Simulation summary

KBa3RuO6 (R-3c) / r2SCAN / hole effective mass m_h* in the (001) plane 8.9 mₑ / m_h* along c 16 mₑ
K2NaSbF6 (P21/c) / r2SCAN / m_h* (∥ b) 6.4 mₑ / hole effective mass at 13° from the c axis 8.1 mₑ / hole effective mass at 13° from the normal to the bc plane 9.7 mₑ
β-thorium tetrachloride / r2SCAN+rVV10 / hole effective mass m_h* in the (001) plane 2.5 mₑ / m_h* along c 0.54 mₑ
FeInF6 (P-31c) / r2SCAN+U / hole effective mass m_h* in the (001) plane 14 mₑ
TlZnInCl6 (P312) / r2SCAN+rVV10 / hole effective mass m_h* in the (001) plane 1.2 mₑ / m_h* along c 0.51 mₑ
C14H15AlBCl4NO2 (P-1) / r2SCAN+rVV10 / hole mass along an axis tilted 6° from [110] 3.6 mₑ / hole mass along an axis tilted 12° from [1−10] 13 mₑ
LiTlRuCl6 (P312) / r2SCAN+rVV10 / hole effective mass m_h* in the (001) plane 11 mₑ
C6H12N2O4Pd (P-1) / r2SCAN+rVV10 / hole mass 4° off the a-axis 33 mₑ / hole effective mass at 6° from the normal to the ac plane 37 mₑ